* amorphous oxide of In and Ga in the atomic ratio 1:5, Ga atom (neighbours O at 1.87, 1.87, 1.88 and 1.96 Å; nearest metal Ga at 2.92 Å; 3.53 Å from the defect) at an O vacancy holding one H (charge 0; as H on metal; the missing O was bonded to 3 Ga; nearest metals Ga at 1.7 Å, Ga at 1.8 Å, Ga at 2.2 Å, Ga at 3.4 Å and Ga at 3.5 Å): r2SCAN (remark: a learned potential made the glass; it may ionize in a larger cell; this form is never the stable one in HSE06) l = 0 component of the spin population in the atom's PAW augmentation sphere 0.034 electrons, α minus β p-electron population in the atom's PAW sphere 0.033 electrons, local d spin magnetization in the PAW sphere 0.010 electrons
* hydrogenated amorphous silicon nitride (SiN:H) with 20% H (modelled as Si44N62H26), reaction Si-N + HBr → Si-Br + H-N of one molecule with one Si-N bond, at one 1.79 Å bond picked for a low product and as typical, with the attacked Si bonded to 1 H and 3 N, and the leaving N to 1 H and 2 Si at angles of 109° and 136° to the bond: rev-vdW-DF2 on r2SCAN+rVV10 geometries (remark: the same calculation in r2SCAN+rVV10 missed its lab check on reaction energies; the glass is a bond-switching model; the molecule falls apart with no barrier; includes a lasting rearrangement of the glass) energy of the product minus that of the free molecule plus the empty glass -1.03 eV
* *NH3 + *Cl → *NH2 + *HCl on Co(0001): optB88-vdW//rev-vdW-DF2 (remark: not checked against measurements) reaction energy E_rxn, non-interacting separate adsorbates 1.74 eV
* amorphous oxide of Ga and Zn in the atomic ratio 1:2, Zn atom (bonded to 4 O; 2.70 Å from the defect) at an O vacancy holding two H (charge +2; as one H on metal and a hydroxyl; the missing O was bonded to 2 Ga and 1 Zn; nearest metals Ga at 1.8 Å, Ga at 1.9 Å, Zn at 2.3 Å, Zn at 2.7 Å and Zn at 3.6 Å): LAK on r2SCAN geometries (remark: such values missed their lab check; a learned potential made the glass) ⁶⁷Zn quadrupole coupling C_Q (eQV_zz/h) 22.8 MHz
* amorphous-phase InGaZnO4, O atom (bonded to 1 In and 3 Zn; 3.89 Å from the defect) at interstitial H (charge -1; as a hydroxyl; nearest metals Zn at 2.5 Å, Zn at 2.5 Å, Ga at 2.7 Å, In at 2.9 Å and Ga at 3.0 Å): LAK on r2SCAN geometries (remark: such values missed their lab check; a learned potential made the glass; it may ionize in a larger cell; metals trap two of the electrons, and in HSE06 such forms are almost never as stable as charge +1) electric quadrupole coupling constant C_Q of the O-17 nucleus -2.17 MHz
* a-HfO2 slab with 6.7 surface OH per nm², reaction O-H* + HfCp2Cl2 → O-Hf(C5H5)Cl2* + CpH (HfCp2Cl2 = dichlorobis(cyclopentadienyl)hafnium) at a full inhibitor layer of butanethiol (bound by BuSH + OH* → C4H9S* + H2O; 3.3 per nm²), less one molecule per cell,, surface cell area 1.19 nm²: rev-vdW-DF2//r2SCAN+rVV10 (remark: not checked against measurements; from a constrained structure, not a true saddle; one patch of a glass that a learned potential made) TS energy relative to separated reactants 0.46 eV, activation energy from the adsorbed state 1.23 eV, shift of the transition-state energy by the inhibitor, inhibited less uninhibited surface, each at its best site 0.88 eV
* the gas-phase dissociative electron attachment e⁻ + SnH3Ph → SnH3 + Ph⁻: r2SCAN-D4//ωB97X-D3(BJ) (remark: not checked against measurements) thermodynamic threshold (T = 0 K) 2.15 eV
* Mo/TaN/Mo via interface, bcc Mo(110) on both sides, with 11 atomic planes of Ta-terminated rock-salt TaN(111), stacking sequence from the bottom, 6:5:6 surface-cell match, coherency strain at most 0.9%, relative azimuthal rotation of close-packed rows between neighbours 19° then 19°: PBEsol (remark: the same calculation in r2SCAN missed its lab check; an idealized interface) interfacial adhesion energy of the top Mo on TaN 5.42 J m-2